DFT results

Q: What does PBEsol give for tetragonal C$_{2}$Hf$_{5}$N$_{3}$ (I4/mmm)?
A: The density of states N(E) averaged over approximately E$_{F}$ ± 0.2 eV is 0.234 states/eV per atom.

Task: estimate the PBEsol result for a neutral S-on-Ag antisite in AgPS3 (C2/m) (30-atom cell).
Answer: average outward displacement of the defect's nearest neighbors 0.146 Å and maximum host-atom displacement Δr$_{max}$ 0.560 Å

Task: estimate the SevenNet-0 (machine-learned potential) result for alpha-BW(110) (I4$_{1}$/amd) (thickness t = 6.6 Å).
Answer: specific surface energy 2.22 J m-2

Task: estimate the PBEsol result for Ag2Nb2N3F3 (C2).
Answer: mean interatomic distance between silver and its 3 nearest neighbouring atoms 2.333 Å